Calculated properties

At the r2SCAN+rVV10 level, wurtzite GaN with Sr on 4.17% of the cation sites and Si on 4.17% of the cation sites (stress-free, one quasi-random Ga44Sr2Si2N48 cell, single domain) (remark: not checked against measurements) shows an elastic modulus C11 of 336 GPa, an elastic modulus C12 of 132 GPa, an elastic modulus C13 of 102 GPa, an elastic modulus C33 of 372 GPa and an elastic modulus C44 of 89 GPa.

At the r2SCAN level, an O atom (bonded to 2 Ga and 1 Zn; 3.27 Å from the defect) at an O vacancy holding one H (charge +1; as H on metal; the missing O was bonded to 1 Ga and 3 Zn; nearest metals Zn at 1.7 Å, Zn at 1.8 Å, Zn at 2.6 Å, Ga at 3.2 Å and Ga at 3.2 Å) in amorphous Ga-Zn oxide (Ga:Zn = 1:1) (remark: not checked against measurements; a learned potential made the glass; includes a lasting rearrangement of the glass; without the cell's charged background, about 0.2 eV higher per unit of positive charge; with the core hole its sign may differ) shows an initial-state chemical shift of the O 1s binding energy from its mean in the defect-free film of 0.51 eV and an O 1s BE shift (initial state only, same atom, defective minus pristine) of 0.20 eV.

According to rev-vdW-DF2, the reaction WCl$_{2}$* + H* → WCl* + HCl* on Si-terminated tetragonal WSi$_{2}$(112) (remark: this method missed its lab check) has a transition-state energy relative to the separately adsorbed reactants of 1.68 eV.

At the ωB97X-D3(BJ) level, the product adduct in the gas-phase ligand-exchange reaction of SiH$_{2}$Cl$_{2}$ with AlH$_{3}$ to give SiH$_{3}$Cl and AlH$_{2}$Cl (singlet) shows a separation of the aluminum and chlorine atoms between which the reaction forms a bond of 2.14 Å and an Al–Cl Mayer BO (bond made in the reaction) of 1.04.